Computed values

| compound | system | functional | shortest bond from adsorbate O to surface Ga [Å] | largest change in C-O bond length on adsorption [Å] | largest change in O-H bond length on adsorption [Å] | largest change in C-H bond length on adsorption [Å] |
|---|---|---|---|---|---|---|
| MeOH adsorbate on a clean GaSb(110) surface | coverage 0.63 × 10¹⁴ cm⁻², molecular state | r2SCAN+rVV10 | 2.12 | 0.022 | 0.016 | -0.006 |